Simulation summary

BaMg₄Pd₂ (P4₂/mnm) / r2SCAN (remark: metallic, and in good metals electrons carry most of the heat) / ratio of bulk modulus to shear modulus: 2.16 / longitudinal sound velocity v_L: 4.21 km/s / S-wave velocity V_S: 2.26 km/s / Debye velocity: 2.52 km/s / Debye temp.: 264 K / minimum lattice contribution to the thermal conductivity: 0.60 W m-1 K-1
Ba₃SmRhO₆ (R3̄c) / r2SCAN / m* of holes parallel to the (001) plane: 7.0 m0 / hole mass parallel to the c-axis: 5.7 m0
LaMg9Rh2 (I41/amd) / r2SCAN / volume-normalised absorption cross-section of a small spherical particle in water over 400–700 nm: 20 μm²/μm³ / volume-normalised absorption cross-section of a small spherical particle in water over 700–1350 nm: 4.6 μm²/μm³
NiCuP (F4̄3m) / r2SCAN / volume per atom: 13 A^3/atom
Y₅Rh₄Zn (P4/mmm) / r2SCAN / rigidity modulus: 38.1 GPa / Young's modulus: 102 GPa / negative ratio of transverse to axial strain: 0.33 / density ρ: 7.48 g/cm^3 / hydrostatic bulk modulus: 102 GPa / universal anisotropy index A^U: 0.15
HfRhIr₂ (P4/mmm) / r2SCAN / L*: 77 / a* value: 3 / CIE 1976 b* coordinate: 6 / C*: 6
Ti2CoCu (Fm-3m) / r2SCAN / formation energy per atom: -0.2 eV atom⁻¹
Y6Te3SeS2 (C2/m) / r2SCAN+rVV10 / Y 4d orbital occupancy per atom: 2.2 / Te 5s orbital occupancy per atom: 1.6 / occupied Te 5s band center relative to the Fermi level: -12.61 eV / Te 5p orbital occupancy per atom: 4.6 / occupied Te 5p band center relative to the Fermi level: -4.19 eV / Se 4p orbital occupancy per atom: 4.5
cubic Laves phase LaAl₂ (Fd3̄m) / r2SCAN / unscreened free-carrier plasma energy ħω_p: 3.74 eV / lowest-energy plasmon: 12.98 eV / negative of the ratio of the real to the imaginary part of the permittivity at 633 nm: 0.02 / absorptance averaged over the solar spectrum in the opaque limit: 36 % / light transmittance τ_v of a 10 nm layer: 16 % / mean imaginary dielectric constant ε₂ due to interband transitions at wavelengths of 800 to 2500 nm: 52
Ba2AuO2Br (R-3m) / r2SCAN+rVV10 / splitting of the top two valence bands: 0.02 eV
Mg3NbRh4 (I4/mmm) / r2SCAN / volume per atom: 15 A^3/atom
Ba₂PdAu₃Ge₄ (P4̄m2) / r2SCAN / L*: 77 / a* value: -2 / CIE 1976 b* coordinate: 10 / C*: 10
CrPd₅Se (P4/mmm) / r2SCAN / Cr 3d orbital occupancy per atom: 4.8 / occupied Cr 3d band center relative to the Fermi level: -1.55 eV / Pd 4d orbital occupancy per atom: 9.3 / occupied Pd 4d band center relative to the Fermi level: -2.95 eV / Se 4p orbital occupancy per atom: 4.2 / occupied Se 4p band center relative to the Fermi level: -5.70 eV
La2Pt3Zn5 (Ibam) / r2SCAN / L*: 80 / a* value: 1 / CIE 1976 b* coordinate: 9 / C*: 9
Cs₃Ag₂PuCl₉ (P3̄m1) / r2SCAN+U / calculated VBM-to-CBM gap of the insulating spin channel: 2.41 eV
La₄Pd₁₀In₂₁ (C2/m) / r2SCAN / average partial charge on lanthanum by Bader partitioning: 1.41 e / average partial charge on palladium by Bader partitioning: -0.92 e / average partial charge on indium by Bader partitioning: 0.17 e
ScTa₂O₆ (P321) / r2SCAN / intraband plasma frequency: 1.17 eV / rms band velocity at the Fermi level: 1.37 ×10⁵ m/s / bulk resistivity × electron mean free path: 57.3 ×10⁻¹⁶ Ω m² / ħω_p,min: 0.95 eV / largest principal plasma frequency: 1.51 eV / ρ × λ (best axis): 31.1 ×10⁻¹⁶ Ω m²
HfTa₃C₄ (Pm3̄m) / r2SCAN / interband ε_2 at 0.5 eV: 29 / interband ε_2 at 0.75 eV: 12 / interband ε_2 at 1 eV: 8.6 / interband ε_2 at 1.25 eV: 10 / interband ε_2 at 1.5 eV: 9.0 / interband ε_2 at 2 eV: 5.8
BaSrLaWO₆ (P1̄) / HSE06 / calculated lowest direct bandgap: 1.26 eV
C₁₀H₁₀O₅Pb (P1̄) / r2SCAN+rVV10 / elastic tensor component C11: 52.4 GPa / elastic tensor component C12: 19.0 GPa / elastic tensor component C13: 10.1 GPa / elastic tensor component C22: 34.4 GPa / elastic tensor component C23: 11.5 GPa / elastic tensor component C33: 18.6 GPa
Ba₆Sc₂Al₄O₁₅ (P2/c) / r2SCAN / volume per atom: 15 A^3/atom
BaCuSn₂ (Cmmm) / r2SCAN / L*: 74 / a* value: 2 / CIE 1976 b* coordinate: 0.00 / C*: 2
CsSr₂TaO₅ (Immm) / r2SCAN / volume per atom: 16 A^3/atom
Na₂RuH₂F₈ (C2/m) / r2SCAN shifted to the HSE06 gap / calculated optical absorption onset relative to E_g: 0.03 eV / threshold energy for direct absorption of 10 per micrometer: 6.31 eV / direct absorption coefficient at 589 nm: 0.00 per μm / ideal solar cell efficiency η (thickness L = 0.5 μm, direct absorption): 1.8 %